Simulation summary

Q: What does r2SCAN+rVV10 give for a slab of hexagonal wurtzite GaN(0001) in contact on both sides with the (0001) surface of short-circuited ruthenium electrodes (8 cation planes thick, hcp Ru strained to fit the film, abrupt single-domain model) (remark: not checked against measurements)?
A: The P$_⊥$(mid-film)/P$_⊥$(bulk) is 101 %.

Q: What does HSE06 on r2SCAN geometries give for an O atom (bonded to 3 Ga at 1.85 to 1.89 Å) in amorphous In-Ga oxide (In:Ga = 1:5) (defect-free, quenched sample 1) (remark: such values missed their lab check; a learned potential made the glass)?
A: The NQCC C_Q for ¹⁷O is 5.91 MHz.

Q: What does DFT (PBEsol) give for Mo$_\text{Co}$ in B20 CoSi (remark: not checked against measurements)?
A: The trace of the relaxation volume tensor is 9.8 Å3, the on-site magnetic moment of the solute is 0.0 μ_B, the total magnetization change on defect formation is 0.0 μ_B, the slope of the defect formation energy versus biaxial strain in the (001) plane (tensile positive) is -180 meV/% and the slope of defect formation energy vs. axial tensile strain, uniaxial stress in the [100] direction is -65 meV/%.

Task: estimate the DFT-LDA result for Bi-doped antipolar orthorhombic Pbca Hf$_{0.5}$Zr$_{0.5}$O$_2$ with 18.8% Bi on the cation sites and 4.69% charge-compensating O vacancies on the O sites (zero stress, one Hf$_{13}$Zr$_{13}$Bi$_6$O$_{61}$ special quasirandom structure (SQS)) (remark: not checked against measurements).
Answer: total energy difference with respect to the polar Pca2_1 polymorph 5.7 meV per formula unit

Task: estimate the PBEsol + Landauer transport result for O at the asymmetric 52.2° grain boundary (3 -4 0)/(2 -11 10) (Σ75) in fcc Rh (lowest arrangement found, 1.85 solute atoms per nm²) (remark: the same calculation in r2SCAN missed its lab check on pure metals' clean boundaries; the solute changed the boundary's structure).
Answer: segregation-induced change in GB specific resistance 0.049 fΩ m², specific resistance 0.473 fΩ m², ⟨R⟩ for electrons impinging from the (3 $\bar{4}$ 0) grain 52.5 %, ⟨R⟩ for electrons impinging from the (2 $\bar{1}$1 10) grain 52.0 % and G/A (Landauer) 1.105 ×10¹⁵ S/m²

Task: estimate the DD-PBE0 on HSE06 geometries result for N on O's site in rutile SnO2 [P42/mnm] (charge +3, spin 1, about C1 symmetry, nucleus: Sn with 5 O at 1.97 to 2.07 Å, 2.56 Å from the atom with the most spin) (remark: this charge is never the stable one; the isotropic part lacks core polarization).
Answer: isotropic ¹¹⁹Sn hyperfine coupling constant A$_{iso}$ 81.4 MHz and ¹¹⁹Sn dipolar hyperfine coupling T (A∥ = a$_{iso}$ + 2T) -5.57 MHz

Q: What does ωB97X-D3(BJ) give for gaseous CO2⁺ (doublet, cation of: carbon dioxide)?
A: The zero-point energy is 0.226 eV.

Q: What does B3LYP-D4/C-PCM give for the intermediate in the aqueous cleavage of the Si-N bond of Si(NH2)2F-N(SiH3)2 (a cluster model of silicon nitride) by OH⁻ (3 further explicit waters, etchant at 1 mol/L, associative path; at this point: adduct)?
A: The Si–N(leaving group) distance is 1.782 Å, the new Si–O bond length is 1.784 Å and the entering group–reaction centre–leaving group bond angle is 94 degrees.

Q: What does PBE0-D3(BJ)/SMD//B3LYP-D4 give for Si-Si oxidation by HO$_2$⁻(aq) at SiF$_2$-Si (edge of H-passivated Si10 cage, Si(100) cluster model) (microsolvated by 3 additional H2O, c(etchant) = 1 mol/L, oxidation in multiple steps) (remark: this method missed its lab check; rough, as its top isn't a saddle)?
A: The effective activation Gibbs energy at 25 °C (maximum rise above the lowest preceding minimum, reactants included) is 36.3 kJ mol⁻¹ and the log10 of the Eyring rate constant per bond (s⁻¹) at 25 °C and 1 M etchant is 6.4.

Task: estimate the r2SCAN molecular dynamics result for the silicon recoil atom in Si$_3$N$_4$ (one simulation in a β-Si$_3$N$_4$-type supercell of 182 atoms at 0 K, atom bound to 4 N atoms given 56.3 eV of kinetic energy in the [-0.11 -0.13 0.24 1] direction, 23° off the direction of a bonded atom, along a line passing 0.7 Å from the N atom 1.6 Å further on).
Answer: distance of the primary knock-on atom (PKA) from its initial position at 3.44 fs 0.65 Å, distance of the primary knock-on atom (PKA) from its initial position at 5.25 fs 0.93 Å, distance of the primary knock-on atom (PKA) from its initial position at 7.31 fs 1.18 Å, distance of the primary knock-on atom (PKA) from its initial position at 11.27 fs 1.60 Å, distance of the primary knock-on atom (PKA) from its initial position at 16.33 fs 2.10 Å and distance of the primary knock-on atom (PKA) from its initial position at 24.73 fs 2.59 Å

Task: estimate the RPBE//r2SCAN+rVV10 result for the reaction MeOH → OMe* + H* (dissociative adsorption) on (2×1) oxygen-covered Mo(110) surface at half-monolayer coverage in threefold sites (A = 1.12 nm² per surface cell) (remark: r2SCAN+rVV10 missed its lab check on barriers).
Answer: barrier height referenced to the adsorbed state 0.40 eV, E$_{TS}$ − E(separated reactants) 0.33 eV and reverse activation barrier E$_a$(rev) 0.34 eV

Task: estimate the PBE0-D3(BJ)//ωB97X-D3(BJ) result for the gas-phase ion-pair formation e⁻ + AlH2(SMe) → AlH(SMe)⁺ + H⁻ + e⁻ (remark: not checked against measurements).
Answer: E$_{th}$ (thermochemical, 0 K) 9.77 eV

Q: What does HSE06 ΔSCF on r2SCAN+rVV10 geometries give for an Al atom (in C2H6AlO3; bonded to 2 C and O, and to 2 O of the surface) of the adsorbed product of the step O-AlMe2* + O3 → O-AlMe(CH2-OOOH)* (earlier: AlMe3 monomer binds at O-H and loses Me as CH4) on hydroxylated α-Al2O3(0001), with 15.3 bridging OH per nm² (coverage 0.73 per nm²) (remark: its lab check passed, but had no case like this; its calibration, in a metal, may not carry over; the product may have lower forms)?
A: The Al 2p3/2 core-level binding energy (CLBE, from the surface's pre-adsorption vacuum level, aligned to one measured peak) is 77.22 eV.

Task: estimate the LC-ωPBE-D3(BJ)/SMD//B3LYP-D4 result for the aqueous cleavage of the Si-Si bond of SiH3-SiH3 (a cluster model of silicon) by water (helped by NH3) (explicit solvation by 3 further H2O, 1 mol dm⁻³ etchant, by an associative mechanism) (remark: this method missed its lab check; the change with temperature is unreliable).
Answer: log10 of the Eyring rate constant per bond (s⁻¹) at 80 °C and 1 M etchant -2.4

Task: estimate the transition-state theory on r2SCAN+rVV10 result for the reaction N-H* + SiMe3(NMe2) → N-SiMe3* + HNMe2 (SiMe3(NMe2) = (dimethylamino)trimethylsilane) on amorphous Si2N2O with 1.7 NH2, 3.4 OH and 3.4 NH per nm² (1.18 nm² cell, gas at 10 Pa) (remark: this method missed its lab check on sticking probabilities; its edge-sharing tetrahedra may be unusually reactive; one patch of a glass that a learned potential made; the slab has a lower form; with estimated vibrations).
Answer: base-10 logarithm of the per-site net rate in s⁻¹ at 150 °C, assuming no competing reactions -8.8, base-10 logarithm of the per-site net rate in s⁻¹ at 250 °C, assuming no competing reactions -7.6, base-10 logarithm of the per-site net rate in s⁻¹ at 350 °C, assuming no competing reactions -6.8 and base-10 logarithm of the per-site net rate in s⁻¹ at 450 °C, assuming no competing reactions -6.2

Q: What does DFT (PBEsol) give for monoclinic HfO$_2$ with a (211) twin boundary (remark: not checked against measurements; may depend on the cell's size)?
A: The GB energy is 1.551 J m-2.

Task: estimate the transition-state theory on rev-vdW-DF2//r2SCAN+rVV10 result for the reaction [C2H3O2]* + Ru(C6H6)(chd) → [C2H3O2]Ru(C6H6)* + chd (Ru(C6H6)(chd) = (benzene)(1,3-cyclohexadiene)ruthenium) at a full inhibitor layer of acetic acid (bound by AcOH + OH* → C2H3O2* + H2O; 3.4 per nm²) on amorphous SiO$_2$ with 4.1 OH/nm² (A = 1.45 nm², P = 10 Pa) (remark: not checked against measurements; from a constrained structure, not a true saddle; one patch of a glass that a learned potential made; the products lie above the transition state; the slab has a lower form; with estimated vibrations).
Answer: lg(k/s⁻¹) for the reaction starting from the adsorbed state, 250 °C -15.9

Task: estimate the harmonic transition-state theory on rev-vdW-DF2 result for the decomposition of adsorbed Al(N(CH$_3$)$_2$)3F to adsorbed Al(N(CH$_3$)$_2$)2F and adsorbed N(CH$_3$)$_2$ on Al$_3$Ta(110) with Al termination (remark: this method missed its lab check on barriers; the barrier may be too low, as DFT didn't follow the whole path).
Answer: log10 of the forward rate constant in s⁻¹ at 200 °C 10.5, log10 of the forward rate constant in s⁻¹ at 300 °C 11.0, log10 of the forward rate constant in s⁻¹ at 400 °C 11.3 and log10 k$_b$ (s⁻¹ per site, unit coverages) at 300 °C 1.8

Task: estimate the LAK on r2SCAN geometries result for an O atom (bonded to 1 In, 1 Ga and 2 Zn; 3.94 Å from the defect) at an O vacancy holding one H (charge -1; as H on metal; the missing O was bonded to 4 In; nearest metals In at 1.9 Å, In at 2.0 Å, In at 2.3 Å, In at 2.3 Å and Ga at 3.5 Å) in a-In–Ga–Zn–O with cation ratio In:Ga:Zn = 3:1:2 (remark: such values missed their lab check; a learned potential made the glass; metals trap two of the electrons, and in HSE06 such forms are almost never as stable as charge +1).
Answer: NQCC C_Q for ¹⁷O -2.28 MHz

Q: What does scalar-relativistic LDA give for the H + Mn system (two neutral atoms in free space) (lowest-energy state found, classical scattering from the repulsive branch, as a function of c.m. collision energy) (remark: not checked against measurements)?
A: The transport cross section at 100 eV is 0.763 Å², the transport cross section at 300 eV is 0.352 Å², the transport cross section at 1000 eV is 0.119 Å² and the transport cross section at 3000 eV is 0.0335 Å².

Task: estimate the rev-vdW-DF2 result for cyclo[CH(SiCl)CHCHCHCH](ads) → cyclo[CH(Si)CHCHCHCH](ads) + Cl(ads) on the Si-terminated (111) surface of C54-TiSi$_2$ (remark: this method missed its lab check).
Answer: activation energy from the adsorbed reactant 0.61 eV

Task: estimate the r2SCAN+rVV10//rev-vdW-DF2 result for the elementary step AlH$_3$F* + * → AlH$_2$F* + H* on Ru(0001) (remark: the same calculation in rev-vdW-DF2 missed its lab check).
Answer: activation energy from the adsorbed reactant 0.10 eV

Task: estimate the scalar-relativistic CCSD(T) result for the Co + Re system (two neutral atoms in free space) (head-on approach along the lowest potential curve found, at the stated c.m. energy) (remark: not checked against measurements; lacks spin-orbit coupling, which matters here; less sure, as one determinant describes the pair poorly).
Answer: closest-approach distance at 1 eV 1.850 Å and closest-approach distance at 3 eV 1.715 Å

Q: What does LAK on r2SCAN geometries give for an O atom (bonded to 1 Ga and 2 Zn; 3.31 Å from the defect) at interstitial H (charge -1; as H on metal; nearest metals Ga at 1.6 Å, Zn at 2.1 Å, In at 2.7 Å, Zn at 3.2 Å and Ga at 3.3 Å) in a-In–Ga–Zn–O with cation ratio In:Ga:Zn = 1:3:6 (remark: such values missed their lab check; a learned potential made the glass; usually not the lowest form at this charge; includes a lasting rearrangement of the glass)?
A: The NQCC C_Q for ¹⁷O is 3.61 MHz.